At the TASK level, an O vacancy with added H near the interface of SiO2 on the polar faces of 4H-SiC (0.9 Å into the amorphous SiO2 from interface 1, the Si face, (0001), of 4H-SiC against SiO2) (remark: one site in one model; a metastable level in HSE06; the passivant doesn't stay bonded at the defect; the same calculation in HSE06 missed its lab check) shows a position of the +3/+2 charge transition level relative to the valence-band maximum of 4H-SiC of 0.50 eV.